{"formula": "amorphous SiO2 of low density", "case": "reaction Si-O + H2 → Si-H + H-O of one molecule with one Si-O bond, at one 1.62 Å bond picked for a low transition state, with the attacked Si bonded to 4 O, and the leaving O to 2 Si at an angle of 129° to the bond, with the molecule beside it, before it reacts", "xc": "r²SCAN+rVV10", "remark": "the glass is a bond-switching model", "Bader charge of the attacked Si [e]": 3.26, "Bader charge of the leaving O [e]": -1.63, "Bader charge of the molecule's attacking H [e]": 0.00, "Bader charge of the transferred H [e]": 0.00}
{"formula": "amorphous hydrogenated silicon carbonitride (a-SiCN:H) containing 21 at.% hydrogen (Si46N32C26H28 model)", "case": "reaction Si-H + H2 → Si-H + H2 of one molecule with one Si-H bond, at one 1.47 Å bond picked for a low transition state, with the attacked Si bonded to 1 H, 2 N and 1 C, and the leaving H to 1 Si, before the molecule comes", "xc": "r²SCAN+rVV10", "remark": "the glass is a bond-switching model", "Bader charge of the attacked Si [e]": 2.86, "Bader charge of the leaving H [e]": -0.67}